r2SCAN predicts that ordered In0.5Ga0.25Al0.25Te (P3m1) has a ρ of 5.00 g/cc and a ΔE vs. competing phases of 25 meV per atom.
an independent-particle absorption spectrum (r2SCAN, shifted to HSE06's gap) predicts that Ba4YBi2TaO12 (P2/m) (gap: HSE06, wavelength: 589, thickness: 500) has a computed blueshift of the optical absorption onset from the electronic band gap of 0.93 eV, a refractive index at a wavelength of 589 nm of 2.30 and a birefringence at 589 nm of 0.345.
r2SCAN+rVV10 gives MgGe3Te4 (R3m) a rigidity modulus of 28 GPa and a Young's modulus of 70 GPa.
r2SCAN predicts that Ba2LaGaTe3Se2 (Ima2) has a volume per atom of 33.1 Å³/atom.
HSE06 gives ordered Cd0.5Zn0.5As0.5P0.5 (P2_12_12_1) a computed Eg of 0.95 eV.
HSE06 predicts that MoB2Te4 (P-6m2) has a computed smallest valence-to-conduction band separation at the same k-point of 1.51 eV.
Boltzmann equation in r2SCAN predicts that LaGeBO5 (P3_1) has a ratio of coherence conductivity κc to total lattice thermal conductivity κL at room temperature (BTE with the r2SCAN functional) of 13.77 %, a r2SCAN Boltzmann-transport lattice thermal conductivity anisotropy (highest/lowest direction) at room temperature of 1.82, a lattice thermal conductivity along the least conductive direction at room temperature (BTE, r2SCAN) of 2.66 W m-1 K-1, an average phonon broadening relative to mode frequency at room temperature from the BTE with the r2SCAN functional of 2.05 % and a BTE-calculated mean phonon thermal conductivity κph at room temperature using the r²SCAN functional of 3.38 W m-1 K-1.
r2SCAN+rVV10 predicts that Tl6Se3I (P21/m) has a net magnetization of 0.00 μB/atom.